At the r2SCAN meta-GGA level, Ga(Si) (site 2 of 2) in Pd2Si (space group P31m, No. 157) (1 out of 9) shows a cell length a of 6.493 angstrom, a lattice parameter c of 3.501 angstrom, an average bond length at the dopant site (9 nearest neighbors) of 2.644 angstrom and a ΔV/V (per-atom volumes) of 0.591 %.
According to r2SCAN meta-GGA, ScCo4Sb2 (space group P42/mnm, No. 136) has a cell length a of 7.306 angstrom, a lattice parameter c of 4.106 angstrom, a theoretical density of 7.943 g cm⁻³, an average distance from each atom to its closest neighbor of 2.514 angstrom and a minimum interatomic distance of 2.383 angstrom.
According to WC, a film with its surfaces parallel to the (001) planes of NbGaF6 (thickness t ≈ 13 Å (ordered-cell indices)) has an E_vac − E_VBM of 7.4 eV.
At the HSE06 hybrid DFT level, BaPb3Ca4Te8 (space group I4/mmm) shows a volume of 35 Å3/atom.
According to DFT-LDA, an Ag4SbSe4(110) slab (space group C2/m, No. 12) (11.0 Å thick) (remark: doubtful: it includes the strain energy of another functional's geometry) has a surface energy per unit area of 0.3 J m-2.
At the DFT-LDA level, the (11-20) surface of Ti4GaC2S (space group P-6m2) (6.2 Å film) shows a calculated VBM–CBM gap of 0.0 eV.
At the DFT (PBEsol) level, Ca2MgAg3 (space group P-3m1, No. 164) shows a calculated VBM–CBM gap of 0.0 eV.
According to HSE06 hybrid DFT, Pd substituting for Ni in Ni3Ga7 (space group Im-3m) (1 in 12) has an energy of substitution of -0.5 eV.
At the DFT (PBEsol) level, Mg7CuSi4 (space group Cm, No. 8) (intermediate pair) (remark: doubtful: the reference from which the result counts may be unsound) shows a pair interaction energy E_int (negative values indicate attraction) of 0.682 eV.
At the r2SCAN meta-GGA level, a MnNiF6(11-20) slab (space group R-3, No. 148) (4.9 Å thick) shows an E_vac − E_CBM of 8.0 eV.
At the r2SCAN meta-GGA level, a neutral Ni vacancy (site 2 of 3) in Co5Ni3Si4 (space group Pm) (24-atom cell) shows an average outward displacement of the defect's nearest neighbors of -0.040 angstrom and a displacement d_max of the most displaced host atom of 0.305 angstrom.
According to r2SCAN meta-GGA, Zn substituting for Cu in BaMgCu2Si2 (space group P-3m1) (12.5% Zn) has a cell length a of 4.190 angstrom, a lattice parameter c of 7.774 angstrom, an average bond length at the dopant site (7 nearest neighbors) of 2.683 angstrom and a ΔV/V (per-atom volumes) of 0.834 %.
According to rev-vdW-DF2, Bi(Sn) in kesterite AgCuZnSnSe4 (1 out of 4) (remark: doubtful: it includes the strain energy of another functional's geometry) has an energy of substitution of 0.8 eV.
At the HSE03 level, Cs2SrPb2Se4 (space group C2/m, No. 12) shows a calculated VBM–CBM gap of 1.6 eV.
According to r2SCAN meta-GGA, Nb2Cu3Al (space group P63/mmc, No. 194) has a volume of 14 Å3/atom.
At the r2SCAN meta-GGA level, SrMg2PtSi (space group I4mm, No. 107) shows a density of electronic states g(E) within roughly 0.2 eV on either side of the Fermi level of 0.364 states/eV per atom.
At the HSE06 hybrid DFT level, v(Ga) (q = 0) (site 1 of 2) in InGa2AlAs4 (space group Pmm2, No. 25) (relative to the pure elements, supercell of 32 atoms) (remark: doubtful: it includes the strain energy of another functional's geometry) shows an E_f of 4.4 eV.
According to HSE06 hybrid DFT, the (100) surface of Nb2W2Mo3 (space group C2/m) (14.9 Å film) (remark: doubtful: it includes the strain energy of another functional's geometry) has a surface energy per unit area of 3.4 J m-2.
At the r2SCAN meta-GGA level, a TaRh2Ga(110) slab (space group P4/mmm, No. 123) (6.1 Å thick) shows an E_vac − E_F of 4.5 eV.
At the DFT (PBEsol) level, Ba2TiFeO6 (space group Fm-3m, No. 225) (remark: doubtful: the cells may be in different spin or electronic states, so their differences needn't come from the stated change) shows a largest single-site spin moment (m_max) of 1.622 μB.
According to r2SCAN meta-GGA, Au substituting for Ni in Ru2Ni (space group Cmcm) (1 in 12) has an energy of substitution of 1.3 eV.
At the HSE06 hybrid DFT level, Mn substituting for Mg in MgZr3Ti2 (space group P4/mmm) (1 in 4) (remark: doubtful: it includes the strain energy of another functional's geometry) shows an energy of substitution of 0.5 eV.
According to DFT (PBEsol), a film with its surfaces parallel to the (101) planes of Sr2YCu3O6 (around 11 Å in thickness, indices relative to the ordered structure's axes, outermost Cu exchanged for Zn) has an average distance from each atom to its closest neighbor of 2.005 angstrom, a thickness excluding van der Waals radii of 9.874 angstrom and a nearest-neighbour separation between a substitutional atom and the host film of 1.955 angstrom.
At the HSEsol level, a La6NO5(010) slab (space group C2/m, No. 12) (10.9 Å thick) shows a calculated VBM–CBM gap of 0.0 eV.